Crystal, Symmetry, System, Theory, Remark, Result
AlBr3⁺ + AlBr3 + 2e⁻ product channel of electron collisions with (AlBr3)2 in the gas phase, -, -, r2SCAN-D4//ωB97X-D3(BJ), not checked against measurements, thermochemical threshold energy at 0 K 11.44 eV
unmodified ruthenium (0001), -, "ordered monolayer of the alkyne C14H26 (R-C≡CH → RCC* + ½ H2, R = dodecyl), 4.54 molecules per square nanometre, with 2 in the computational cell", rev-vdW-DF2, this kind of calculation missed its lab check; such tilts were far too large, mean tilt of the tails from the surface normal 35.5 degrees
"model SiOCH: methylated a-SiO2, 2.8 Si-CH3 nm⁻², 1.4 OH nm⁻²", -, "reaction [C7H5O2]* + Ru(tmm)(CO)3 → [C7H5O2]Ru(tmm)(CO)2* + CO (Ru(tmm)(CO)3 = tricarbonyl(trimethylenemethane)ruthenium) at a full inhibitor layer of benzoic acid (bound by PhCOOH + OH* → C7H5O2* + H2O; 0.7 per nm²), 1.45 nm² slab cell, gas phase at 10 Pa", transition-state theory on HSE06-D3(BJ)//r2SCAN+rVV10, not checked against measurements; an unconfirmed saddle; one patch of a glass that a learned potential made; the slab may have a lower form; with estimated vibrations, "log10 of the net rate per site in s⁻¹, ignoring competing reactions (150 °C) -16.4; log10 of the net rate per site in s⁻¹, ignoring competing reactions (250 °C) -13.4; log10 of the net rate per site in s⁻¹, ignoring competing reactions (350 °C) -11.3"
β-Si3N4, P63/m, "H_i-O_i pair, spin-polarized, total moment 1 μB at charge state -2 and 0 μB at charge state -3, not the lowest-energy structure but a metastable one at charge state -3", HISS, one charge is never the lowest (negative U); the pair isn't bound at some charges; such values missed their lab check, emission width at 0 K (hole capture at charge -3) 0.83 eV
the reaction CH2C(OH)CHCO* → CH2C(O)CHCO* + H* on Rh(111), -, -, r2SCAN+rVV10//rev-vdW-DF2, the same calculation in rev-vdW-DF2 missed its lab check; the slab's lower magnetic state isn't used, activation barrier from the adsorbed reactant 0.62 eV; energy of the transition state relative to the gas-phase reactant -2.96 eV
single F atom inserted into amorphous TiSi, -, "in one cell, at the highest saddle of the easiest endless path, with nearby atoms Si 1.93, Ti 2.13, Ti 2.37, Ti 2.54 Å away, without zero-point energy", PBEsol on rescaled r2SCAN geometries, "not checked against measurements; a site's energy may be too low, if the glass itself settled; a most stable site has a host atom moved to another place, and a lower one may have been missed; for H in metallic glasses such barriers are mostly above the measured ones; a learned potential made the glass", activation energy of diffusion 2.02 eV
"HfO2(-111) (monoclinic, fluorinated, F coverage 18.3 nm⁻²)", -, "surface F atom (bonded to Hf; 0.5 Å below the adsorbate-free surface's top heavy atom) beside reacted AlMe3 (split into CH3Al (on F) and C2H6 (with no bond to the surface)), surface coverage 0.76 nm⁻²", r2SCAN+rVV10, "the surface is metastable, as it has a lower form; other products may be lower", bond length F-Hf 1.92 Å
zinc-blende GeSi, F-43m, "Sn on Si's site, ordered model, neutral, 1e20 defects/cm³", PBEsol (partly with r2SCAN force constants) + T-matrix and Boltzmann transport, "the same calculation in r2SCAN missed its lab check; the real, disordered material conducts heat much less well", lattice thermal conductivity at 300 K (with only the defect's mass change) 54.3 W/(m K); lattice thermal conductivity at 300 K (with only the defect's force-constant change) 88.3 W/(m K)
amorphous Ta2O5 with 4.7×10¹⁴ OH/cm², -, "reaction O-H* + MoCl5 → O-MoCl4* + HCl at a full inhibitor layer of acetylacetone (enol) (bound by Hacac + OH* → C5H7O2* + H2O; 3.1 per nm²), 1.27 nm² slab cell, gas phase at 10 Pa", transition-state theory on r2SCAN+rVV10, not checked against measurements; one patch of a glass that a learned potential made; the slab has a lower form; with estimated vibrations, log10 of the prefactor of the reaction from the adsorbed state in s⁻¹ (400 °C) 12.7; log10 of the rate constant of the reaction from the adsorbed state in s⁻¹ (400 °C) 3.5
baddeleyite (ZrO2), -, "Ta_Zr-H_i pair, charge 0, C1 symmetry, local vibrational mode: the 3rd highest of 3", DFT-r2SCAN, -, share of the mode's kinetic energy (on the defect's H) 0.90; share of the mode's kinetic energy (on a nearby O) 0.06
β-SiC, -, "Mg_Si, N_defect = 1e20 cm^-3, charge state -2, free-carrier scattering omitted", PBEsol (partly with r2SCAN force constants) + T-matrix and Boltzmann transport, the same calculation in r2SCAN missed its lab check on dopants that give free carriers, mean phonon-defect scattering rate from the mass change alone (2 THz) 0.0014 ns⁻¹; mean phonon-defect scattering rate from the mass change alone (3 THz) 0.0075 ns⁻¹; mean phonon-defect scattering rate from the mass change alone (4 THz) 0.026 ns⁻¹; mean phonon-defect scattering rate from the mass change alone (6 THz) 0.18 ns⁻¹; mean phonon-defect scattering rate from the mass change alone (8 THz) 1.0 ns⁻¹; mean phonon-defect scattering rate from the mass change alone (12 THz) 4.1 ns⁻¹
reaction SiH2(NiPr2)⁺(g) → SiH(NiPr2)⁺(g) + H(g), -, -, ωB97M-V//ωB97X-D3(BJ), not checked against measurements, dissociation energy at 0 K 3.86 eV